First-principles data

Ge1 Hf1 O4 (100) surface [I-4m2, tetragonal], 7.7 Å film by HSE06@PBE -> computed smallest direct gap 4.801 eV